cubic strontium titanate
functional: TPSS
computed largest energy gap near the Fermi level: 1.925 eV
computed occupied-unoccupied gap: 1.925 eV
experiment: band gap 3.2 eV (bulk)

PdCu₆ in R-3m, neutral missing Pd atom, simulation box of 28 atoms
functional: HSEsol
N(E) within ~0.4 eV of EF: 0.222 states/eV per atom

Ti₂MoGe₂ in P4/mbm
functional: SevenNet-0 (machine-learned potential)
G_VRH: 44.77 GPa
polycrystalline Young's modulus (Hill): 122.2 GPa
single-crystal elastic constant C11: 230.0 GPa
single-crystal elastic constant C12: 160.3 GPa
single-crystal elastic constant C13: 115.3 GPa
single-crystal elastic constant C33: 161.0 GPa

Si₃Ge₂C₃ in C2
functional: r2SCAN
G_VRH: 129.8 GPa
polycrystalline Young's modulus (Hill): 306.3 GPa
ΔE_mix vs. I-42m Si₅C₃ and I-42m Ge₅C₃: 29.27 meV per atom
ν_VRH: 0.180
empirically estimated Vickers hardness: 19.61 GPa
longitudinal acoustic velocity (polycrystalline average): 8.929 km/s

Ti₆In₂O in P-3m1
functional: LDA
remark: doubtful: it includes the strain energy of another functional's geometry
formation energy: -0.89 eV atom⁻¹

MoPt₃Pd₃ in P6₃/m
functional: PBEsol
lowest zone-centre optic mode frequency (negative when imaginary): 83.78 1/cm

AgCu2Al2 in P4/mbm
functional: EAM (force field)
single-crystal elastic constant C44: 31.96 GPa
ν_VRH: 0.401
longitudinal acoustic velocity (polycrystalline average): 4.635 km/s
polycrystalline transverse sound velocity: 1.881 km/s
ΘD (elastic): 254.1 K

(110) Fe₃CoPt₄ surface in P4/mmm, 3.8 Å thick film
functional: HISS
remark: doubtful: the cells may be in different spin or electronic states, so their differences needn't come from the stated change
N(E) within ~0.2 eV of EF: 0.264 states/eV per atom
spin polarization near the Fermi level: -34.66 %
highest spin magnetic moment among all atomic sites: 3.656 μB